Task: estimate the r2SCAN result for Li2Ga5 (space group P4/mmm).
Answer: volume 16.5 Å³ per atom

Q: What does r2SCAN give for InMo4O6 (space group P4/mbm)?
A: The volume is 12.2 Å³ per atom.

Task: estimate the r²SCAN+rVV10 result for tetragonal LiAgCu2I4 (space group P-42m, no. 111).
Answer: formation energy -0.46 eV per atom

Task: estimate the r²SCAN+rVV10 result for Ta2BSe2 (space group R-3m).
Answer: volume 17.4 Å³ per atom